{"formula": "C₉H₆IN", "sg": "P2₁/c", "xc": "r2SCAN+rVV10", "hole effective mass along the b axis [m₀]": 0.74, "valence-band hole effective mass at an angle of 4° to c [m₀]": 1.3, "hole effective mass at 4 degrees from the direction perpendicular to the bc plane [m₀]": 9.6}
{"formula": "In₅AtBr₄", "sg": "C2/m", "xc": "r2SCAN+rVV10", "hole effective mass mh* at 10° from [100] [m₀]": 0.18, "hole effective mass along the b axis [m₀]": 0.25, "effective mass of holes at 10° to the ab-plane normal [m₀]": 3.2}
{"formula": "RbCdRuCl₆", "sg": "C2", "xc": "r2SCAN+rVV10", "valence-band hole effective mass at an angle of 2° to c [m₀]": 5.1, "hole effective mass at 2 degrees from the direction perpendicular to the bc plane [m₀]": 22, "hole effective mass along the b axis [m₀]": 31}
{"formula": "KCuPdSe₅", "sg": "P2₁/m", "xc": "DFT-r2SCAN", "valence-band hole effective mass at an angle of 17° to c [m₀]": 1.1, "hole effective mass at 17 degrees from the direction perpendicular to the bc plane [m₀]": 1.4, "hole effective mass along the b axis [m₀]": 1.7}
{"formula": "C₁₂H₁₀N₂O₄S", "sg": "P1̄", "xc": "r2SCAN+rVV10", "a-axis hole effective mass [m₀]": 1.7}
{"formula": "Li₂CdP₄O₁₂", "sg": "Pnma", "xc": "DFT-r2SCAN", "a-axis hole effective mass [m₀]": 7.3, "mh* along c [m₀]": 12, "hole effective mass along the b axis [m₀]": 14}
{"formula": "TlSrScCl₆", "sg": "P3̄1c", "xc": "r2SCAN+rVV10", "effective hole mass parallel to the ab plane [m₀]": 0.86, "mh* along c [m₀]": 0.94}
{"formula": "K₂C₆O₄Br₂·2H₂O", "sg": "P2₁/c", "xc": "r2SCAN+rVV10", "hole effective mass along the b axis [m₀]": 1.4, "a-axis hole effective mass [m₀]": 7.9}
{"formula": "BaHgZnF6", "sg": "P312", "xc": "DFT-r2SCAN", "effective hole mass parallel to the ab plane [m₀]": 8.4, "mh* along c [m₀]": 34}
{"formula": "YAg₃Sc₂Te₆", "sg": "C2/m", "xc": "r2SCAN+rVV10", "hole effective mass mh* at 5° from [100] [m₀]": 0.19, "hole effective mass along the b axis [m₀]": 0.23, "effective mass of holes at 5° to the ab-plane normal [m₀]": 0.78}
{"formula": "CsTlBr₄", "sg": "P2₁2₁2₁", "xc": "r2SCAN+rVV10", "a-axis hole effective mass [m₀]": 1.3, "hole effective mass along the b axis [m₀]": 12}
{"formula": "PdGeS", "sg": "Pca2₁", "xc": "DFT-r2SCAN", "a-axis hole effective mass [m₀]": 0.35, "hole effective mass along the b axis [m₀]": 0.37, "mh* along c [m₀]": 0.70}